Simulation summary

1. the reaction H2O* + O* → 2 OH* on Si-terminated NiSi2(111): r2SCAN+rVV10//rev-vdW-DF2 (remark: the same calculation in rev-vdW-DF2 missed its lab check) reaction barrier referenced to the separately adsorbed reactants 0.03 eV
2. breaking of the Si-N bond by HF2⁻(aq) in SiN_x modeled as the cluster Si(NH2)3-NHSi(NH2)3, 3 additional explicit H₂O, etchant at 1 mol L⁻¹, associative reaction path: ωB97M-V/C-PCM//B3LYP-D4 (remark: this method missed its lab check) ΔG of the reactant complex vs. separated reactants (25 °C) 32.0 kJ/mol, relative Gibbs energy of TS1 (Si-F formation, 25 °C, separated reactants taken as zero) 45.6 kJ/mol, Gibbs free energy at 25 °C of adduct intermediate Int1 referenced to the infinitely separated reactants -7.0 kJ/mol, free energy of intermediate 2 (an adduct) with respect to the isolated reactants at 25 °C 46.2 kJ/mol, G_rel of the 3rd TS (H transfer, T = 25 °C, zero at separated reactants) 44.8 kJ/mol, relative free energy ΔG of the adduct INT3 at 25 °C with the separated reactants as reference 16.6 kJ/mol